Simulation summary

At the r²SCAN+rVV10 level, Cs2TiSe3 (Cmcm) shows a density of states effective mass for electrons of 2.9 m_0, an effective density of states in the conduction band at 300 K of 1.2e+20 cm^-3, an E_CB2 − E_CB1 of 0.61 eV, a hole effective mass mp* of 0.64 m_0, a DOS effective mass m*_DOS (holes) of 2.6 m_0 and an effective density of states in the valence band at 300 K of 1e+20 cm^-3.
At the HSE06 level, Ac3Cu2CoO9 (P-3m1) shows a maximum magnitude of the atomic-sphere moment μ(Co) of 1.70 Bohr magnetons, a maximum magnitude of the atomic-sphere moment μ(Cu) of 0.94 Bohr magnetons and a maximum magnitude of the atomic-sphere moment μ(O) of 0.15 Bohr magnetons.